Compound, Space group, Theory, Remark, Energy relative to the composition-weighted average of Pt₆Ge₂Si and Pt₆Ta₂Si in their P6̄ forms [meV per atom]
Pt6TaGeSi, P-6, WC, doubtful: it includes the strain energy of another functional's geometry, 45.24